{"compound": "amorphous Ge-Se-S (40 at.% Se and 17 at.% S, balance Ge)", "method": "r²SCAN", "remark": "a learned potential made the glass", "static dielectric constant": 13.8}